Calculated properties

Compound & Symmetry & System & Method & Remark & Result \\
\hline
a-SiO$_{2}$ with a free-OH surface coverage of 1.4 groups/nm² & - & etch step (*O)2Si(OH)2 + H2O(g) → (*O)Si(OH)3 + *OH (H2O breaking the Si-O back bond; once the site has reacted with 1 H2O), surface Si with pre-reaction bonds to O of 1.61, 1.62, 1.63 and 1.63 Å, of which the 1.63 Å one breaks, lateral cell area 1.45 nm² & HSE06-D3(BJ)//r2SCAN+rVV10 & one patch of a glass that a learned potential made; one site of one small amorphous model; the surface is metastable, as it has a lower form & theoretical pre-reaction bandgap of the thin slab with surface states 6.86 eV; HOMO level of the slab before the etch step (E$_{vac}$ = 0) -8.57 eV; slab conduction band minimum (CBM) including surface states, relative to vacuum, before reaction -1.71 eV; theoretical E$_{g}$ of the thin slab at the TS, surface states included 6.79 eV; theoretical E$_{gap}$ (thin slab, incl. surface states, products adsorbed) 7.03 eV \\
C on Ga's site with added H near the interface of Al2O3 on GaN(0001) & - & 5.9 Å from the Al$_{2}$O$_{3}$/Ga-face GaN(0001) interface (interface 1), on the GaN side & HISS & one site in one model; the passivant doesn't stay bonded at the defect; the same calculation in HSE06 missed its lab check & defect transition level (+2/0) above E$_{V}$ of GaN 2.57 eV \\
GaN & - & P$_\text{N}$–Ga$_\text{i}$ pair, charge +3, Cs symmetry, local vibrational mode: the highest of 3, mainly a stretch of Ga-P, in a phonon gap & r2SCAN & its lab check passed, but had no case like this & harmonic frequency ω 453 cm⁻¹ \\
H$_{3}$O⁺-mediated Si–O bond hydrolysis in Si(OSiH$_{3}$)F$_{2}$–OSiH$_{3}$ (SiO$_{2}$ cluster model) in aqueous solution & - & with 2 extra explicit water molecules and 1 M etchant, via an associative route other than the lowest route identified & ωB97M-V/SMD//B3LYP-D4 & this method missed its lab check; probably too high, as the hydronium must stay beside the bond & overall free-energy barrier ΔG‡ (25 °C, largest climb from the reactants or any earlier minimum) 84.1 kJ mol⁻¹ \\
sulfur diffusion along the (10$\bar{1}$1)[1$\bar{2}$10] symmetric tilt grain boundary in hexagonal close-packed ruthenium & - & - & RPBE & the same calculation in r2SCAN missed its lab check & energy of S in the substitutional position above its ground-state configuration there 0.00 eV; energy of the S_Ru–v_Ru pair above the most favourable S configuration there 1.08 eV; excess energy of interstitial or interstitialcy S over the most favorable S state there 0.96 eV \\
Al(CH$_{3}$)Cl$_{2}$ adsorbed on the Al/Ru-terminated RuAl(110) surface & - & - & rev-vdW-DF2 & this method missed its lab check & E$_{ads}$ (negative if bound) -2.13 eV; formation energy referenced to solid Al and gas-phase CH$_{4}$, HCl and H$_{2}$ -3.67 eV \\
Rh & Fm-3m & C-H pair (interstitial C and interstitial H), 108-site supercell, 2.77 Å apart, sharing 2 host neighbours, C beside 6 Rh, H beside 6 Rh & RPBE on rescaled r2SCAN geometries & not checked against measurements & binding energy (positive for attraction) -0.020 eV \\
AlN(10-10), with one OH on each top Al and one H on each top N & - & surface O atom (bonded to H and Al, and to Ga of the adsorbate; donating an H bond to O; level with the adsorbate-free surface's top heavy atom) beside intact adsorbed GaMe3, coverage 1.08 per nm² & r2SCAN on r2SCAN+rVV10 geometries & the surface is metastable, as it has a lower form & ground-state Bader charge of O -1.49 e; Q$_{Bader}$ of O (final state, incl. core-hole charge) -0.90 e \\